Simulation summary

Task: estimate the WC result for FeCuSb₂O₆ (#146).
Answer: net moment 0.49 μB per atom

Task: estimate the LDA result for Fe₄PtPd (#216) (+2% uniaxial strain parallel to [001]).
Answer: net moment 1.61 μB per atom

Task: estimate the r2SCAN+SOC result for PdCu2Sn4 (C2/m) (remark: doubtful: it includes the strain energy of another functional's geometry).
Answer: energy of formation -0.10 eV per atom

Task: estimate the HSE result for ScTa₅ (#189) (under 1 GPa pressure) (remark: doubtful: it includes the strain energy of another functional's geometry).
Answer: enthalpy relative to the Cm structure 79.14 meV/atom

Task: estimate the PET-OMAD-S (machine-learned potential) result for Ga₂AlP₃ (#8) (+2% (010) biaxial strain).
Answer: energy relative to the unstrained cell 8.226 meV/atom and mean in-plane stress, positive in tension 3.189 GPa

Task: estimate the HSE result for N-Nb2O5 (C2/m).
Answer: mean electron mass 0.66 electron masses
As measured, Nb2O5 (phase not stated) has an electron mass of 3 m_e (density-of-states).

Q: What does PET-MAD-S 1.6 (machine-learned potential) give for C13H11Br2N2Sb (Cm) (+2% biaxial strain in the (001) plane)?
A: The energy relative to the unstrained cell is 0.329 meV/atom and the mean in-plane stress, positive in tension is 0.198 GPa.

Q: What does GGA-PBEsol give for TaNi₄Al₅ (#123)?
A: The density of states within about 0.2 eV of the Fermi level is 0.398 states/eV per atom, the shear modulus (Hill average) is 84.39 GPa, the Young's modulus (Hill average) is 217.6 GPa, the elastic constant C11 is 248.8 GPa, the elastic constant C12 is 131.9 GPa and the elastic constant C13 is 141.0 GPa.